Q: What does r2SCAN+rVV10 give for a C atom (bonded to 3 H and C) of intact adsorbed Pt(MeCp)Me3 on bare Ge(100), with buckled dimers (p(2×2)) (coverage 0.78 per nm²) (remark: partly dissociated, with a bond stretched by over 18%; at best metastable, as a reacted form is lower)?
A: The smallest bond length d(C–H) is 1.09 Å, the largest bond length d(C–H) is 1.10 Å, the bond length d(C-C) is 1.49 Å and the perpendicular height above the outermost heavy atom of the adsorbate-free substrate is 2.6 Å.

Q: What does r2SCAN+rVV10 give for a C atom (bonded to 3 H and N; one of 8 alike) of intact adsorbed Ti(NMe2)4 on clean (111) surface of copper (θ = 0.67 nm⁻²)?
A: The smallest bond length d(C–H) is 1.09 Å, the largest bond length d(C–H) is 1.10 Å, the d_C-N is 1.46 Å and the perpendicular height above the outermost heavy atom of the adsorbate-free substrate is 3.3 Å.